DFT results

r2SCAN run on Co6 Fe1 Mn5 (Cmmm) finished: site moments (Fe) = 3.00 μB
r2SCAN run on Zr3Mn2Cu (P4/mmm) finished: site moments (Mn) = 3.71 μB, site moments (Cu) = -0.03 μB
r2SCAN run on Ce1 Fe2 Ge1 N1 (Cmcm) finished: site moments (Ce) = 0.75 μB
r2SCAN run on Ba2 O6 Sr1 Tc1 (P2_1/c) finished: site moments (Tc) = 0.55 μB
r2SCAN+rVV10 run on RbCrGeSe3 (P21/m) finished: site moments (Cr) = 2.92 μB
r2SCAN+U run on Ba3 O8 Sc1 Ti2 (P-3m1) finished: site moments (Sc) = 0.15 μB, site moments (Ti) = 0.23 μB
r2SCAN run on Cr2 V3 (I4/mmm) finished: site moments (Cr) = 1.31 μB
r2SCAN+rVV10 run on C12H12N10NiO4S2 (P-1) finished: site moments (Ni) = 1.67 μB
r2SCAN run on Cs3PuO4(OH)2·H2O (P2_1/c) finished: site moments (Pu) = 0.96 μB
r2SCAN+U run on Co1 F8 Fe1 Na2 (Cmmm) finished: site moments (Co) = -3.08 μB, site moments (Fe) = 4.03 μB
r2SCAN+U run on K2 Mn1 O11 U3 (R-3c) finished: site moments (Mn) = 4.28 μB, site moments (U) = 0.05 μB
r2SCAN run on ordered Hf0.5Zr1.5Cu (P4/mmm) finished: site moments (Cu) = 0.06 μB
r2SCAN+rVV10 run on Ca2 Np1 Rb3 S6 (C2/m) finished: site moments (Np) = 2.39 μB
r2SCAN+U+rVV10 run on K2CoI5 (I4mm) finished: site moments (Co) = 2.41 μB
r2SCAN run on Cs2Rb3IrO6 (C2/m) finished: site moments (Ir) = 0.77 μB
r2SCAN run on Hg1 K4 O12 Pu3 (Im-3m) finished: site moments (Hg) = -0.04 μB, site moments (Pu) = 1.96 μB
r2SCAN run on Ce4 N2 Se3 (C2/c) finished: site moments (N) = -0.05 μB
r2SCAN run on Ba1 Ir1 Ni2 (R-3m) finished: site moments (Ni) = 0.31 μB, site moments (Ir) = 0.31 μB
r2SCAN run on Co2Pd3 (R-3m) finished: site moments (Co) = 2.11 μB
r2SCAN+U run on Ba4 Li1 Np3 O12 (R-3) finished: site moments (Np) = 1.74 μB
r2SCAN run on Fe2 Ga1 Rh4 Zn1 (P4/mmm) finished: site moments (Rh) = 0.64 μB
r2SCAN run on Co8 Hf1 Nb3 (R3m) finished: site moments (Hf) = -0.22 μB
r2SCAN run on La2CoRuAl6 (Fm-3m) finished: site moments (Co) = 0.16 μB, site moments (Ru) = 0.07 μB
r2SCAN run on F6 Na1 Os1 Tl1 (P312) finished: site moments (Os) = 1.00 μB